Computed values

Q: What does r2SCAN+rVV10 give for a surface O atom (bonded to Si, and to Si of the adsorbate; accepting an H bond from O; 0.1 Å above the adsorbate-free surface's top heavy atom) beside the adsorbed product of the step O-H* + SiH3(NiPr2) → O-SiH3* + HNiPr2 on hydroxylated α-quartz SiO2(0001) (9.7 geminal OH/nm²) (0.70 nm⁻² coverage) (remark: the product may have lower forms)?
A: The interatomic distance between bonded O and Si atoms is 1.63 Å, the distance from surface O to the bonded Si atom of the adsorbate is 1.66 Å and the H···A contact length of the accepted hydrogen bond (D = O) is 1.83 Å.